First-principles data

Task: estimate the DFT-r2SCAN result for an O atom (bonded to 1 In and 2 Ga; 2.80 Å from the defect) at interstitial H (charge -1; as H on metal; nearest metals In at 1.8 Å, In at 3.0 Å, Ga at 3.1 Å, Ga at 3.2 Å and Ga at 3.2 Å) in amorphous indium gallium zinc oxide with an atomic ratio of In:Ga:Zn = 1:4:1 (remark: not checked against measurements; a learned potential made the glass; usually not the lowest form at this charge; includes a lasting rearrangement of the glass; without the cell's charged background, about 0.2 eV higher per unit of positive charge; with the core hole its sign may differ).
Answer: initial-state O 1s binding-energy shift (relative to its element's mean in the defect-free film) -0.32 eV and initial-state O 1s binding-energy shift (relative to the same atom without the defect) -0.03 eV

Task: estimate the DFT-HSE06 result for P_Si-Vac_Si in 4H-SiC (P63mc) (at the h site of Si and the k site of Si, spin moment 2 μB in charge state -1 and 1 μB in charge state -2) (remark: such energies were too low in their lab check).
Answer: vertical emission energy if radiative (electron capture at charge -1) 0.51 eV, vertical photoionization energy (electron release from charge -2) 1.16 eV, vertical emission energy if radiative (hole capture at charge -2) 1.98 eV and vertical photoionization energy (hole release from charge -1) 2.63 eV

Task: estimate the r²SCAN on r²SCAN+rVV10 geometries result for a Cl atom (bonded to Si, and to Ga of the surface) of intact adsorbed SiMe3Cl on bare GaN(10-10) (coverage 1.01 per nm²) (remark: at best metastable, as a reacted form is lower).
Answer: Bader charge of Cl (ground state) -0.73 e, Bader charge of Cl (with the core hole, counting its charge) -0.03 e and adsorbate's gain of Bader electrons with the core hole (which overstates the charge transfer) 0.16

Task: estimate the PBEsol on HSE06 geometries result for La on Hf's site next to Nb on Hf's site in monoclinic HfO2 (P21/c) (charge -1, spin 1/2, about C1 symmetry, nucleus: La with 7 O at 2.25 to 2.44 Å, part of the defect, 3.34 Å from the atom with the most spin) (remark: hardly checked against measurements for such a metal; the isotropic part lacks core polarization).
Answer: isotropic ¹³⁹La hyperfine coupling a 0.99 MHz and axial ¹³⁹La hyperfine coupling b (A∥ = a + 2b) 0.54 MHz

Task: estimate the DFT-PBEsol result for Re5 cluster adsorbed on the bare theta-TaN(0001) surface with Ta termination (non-reacted adsorption configuration) (remark: the same calculation in r2SCAN+rVV10 missed its lab check; a larger cell may hold a lower, longer shape).
Answer: energy of the heaped or upright form less the flat-lying form 1.60 eV

Q: What does DFT-r2SCAN give for a Ga atom (bonded to 4 O; 3.77 Å from the defect) at an O vacancy (charge 0; the missing O was bonded to 1 Ga and 3 Zn; nearest metals Zn at 1.2 Å, Ga at 1.4 Å, Zn at 3.0 Å, Zn at 3.2 Å and Ga at 3.2 Å) in amorphous In-Ga-Zn oxide (In:Ga:Zn = 1:3:2) (remark: not checked against measurements; a learned potential made the glass; includes a lasting rearrangement of the glass; with the core hole its sign may differ)?
A: The initial-state Ga 1s binding-energy shift (relative to its element's mean in the defect-free film) is -0.08 eV and the initial-state Ga 1s binding-energy shift (relative to the same atom without the defect) is -0.05 eV.

Q: What does rev-vdW-DF2 give for the band of the N-Hf stretch of Hf bonded to three Cl and N (mixed with the Ti-N stretch of N bonded to Hf and five Ti; one mode per cell) at the reacting site after the step HfCl4 → HfCl3* + Cl* on bare TiN(100) (lateral cell size 1.2 nm²) (remark: such values missed their lab check in r2SCAN+rVV10; the product may have lower forms)?
A: The harmonic wavenumber is 582 cm-1.

Task: estimate the harmonic transition-state theory on r²SCAN+rVV10//rev-vdW-DF2 result for the reaction Mo(C6H6)* → Mo* + C6H6* on Mo/Si-terminated tetragonal MoSi2(110) (remark: the same calculation in rev-vdW-DF2 missed its lab check on barriers).
Answer: log10 of the forward rate constant in s⁻¹ (200 °C) -9.4, log10 of the forward rate constant in s⁻¹ (300 °C) -5.3, log10 of the forward rate constant in s⁻¹ (400 °C) -2.5 and log10 of the backward rate constant in s⁻¹ (300 °C, per site at unit coverages) 10.7

Q: What does r²SCAN+rVV10 give for one Ar atom on free-standing monolayer 1H-WS2 with a vacancy of one W and three of its S neighbours (cut from the upper face) (remark: r2SCAN+rVV10 missed its lab check on the few such cases measured; the defect has reconstructed, with an atom moved to another site)?
A: The energy relative to the free gas (at the transition state for passing through) is 4.02 eV, the adsorption energy (in its physisorption well on the upper side, negative if bound) is -0.160 eV, the energy relative to the free gas (in its well within the opening) is -0.147 eV, the barrier to pass through the sheet from its physisorption well on the upper side is 4.18 eV and the barrier from its well within the opening to the highest point of its way through is 4.17 eV.

Task: estimate the DD-RSH-CAM result for Sn_Zn in cubic Zn7MgSe8 (F-43m) (ordered alloy, Wyckoff position 4b, coordinated by 4 Se at an average distance of 2.47 Å) (remark: a further charge may be stable).
Answer: highest stable charge 2 e and lowest stable charge 0.00 e

Q: What does HISS give for Ag_Si in zincblende SiGe (alloy with ordered site occupancy, spin-only moment 1 μ_B at charge state 0, 2 μ_B at charge state -1) (remark: the spin is unsure; such barriers missed their lab check, and real ones can be far lower)?
A: The Marcus capture barrier (hole capture at charge -1) is 0.61 eV.

Task: estimate the DD-PBE0 on HSE06 geometries result for Ge_Zr-Si_Zr in baddeleyite (ZrO2) (charge -1, spin 1/2, about C1 symmetry, nucleus: Ge with 3 O at 1.82 to 1.87 Å, part of the defect and with the most spin) (remark: this charge is never the stable one).
Answer: quadrupole coupling eQVzz/h of ⁷³Ge 33.1 MHz and net spin on the atom (in its Voronoi cell) 0.474 electrons